Computed values

InNbO8P2 in C2/m by r2SCAN -> onset of the high-absorption region (α ≥ 10/μm) 3.653 eV, R(589 nm) 12.52 %, RI at 589 nm 2.095, k at 589 nm 0.016, RI at 193 nm 1.588, k at 193 nm 1.038
Al2SeSCl2 in Pm, -2.4% uniaxial strain along [010] by HSE06+D3 -> onset of the high-absorption region (α ≥ 10/μm) 5.436 eV, R(589 nm) 10.73 %, RI at 589 nm 1.974, k at 589 nm 0.000, RI at 193 nm 2.901, k at 193 nm 0.654